DFT results

## a shorted capacitor of polar (Pca21) Hf0.5Zr0.5O2 (001) between W(110) electrodes, 8 cation planes thick, ordered alloy, bcc W strained to fit the film, abrupt single-domain model, polarization counted from cubic fluorite, polarized from bottom to top, with one added O atom between cation planes 2 and 3 from the bottom, one per 79 Å², neutral cell
RPBE on r2SCAN+rVV10 geometries results
remark: not checked against measurements; the added atom left the layer that it was put in
formation energy of the added O (relative to O2 at 0 K, uncorrected): -0.57 eV

## ferroelectric Pca2_1 Hf₀.₅Zr₀.₅O₂(001) film sandwiched between Mo(110) electrodes under short-circuit conditions, 8 cation planes thick, ordered alloy, bcc Mo strained to fit the film, abrupt single-domain model, polarization counted from cubic fluorite, polarized from bottom to top, with one added O atom between cation planes 2 and 3 from the bottom, one per 79 Å², neutral cell
PBEsol with a finer k-mesh on r2SCAN+rVV10 geometries results
remark: not checked against measurements
formation energy of the added O (relative to O2 at 0 K, uncorrected): 1.24 eV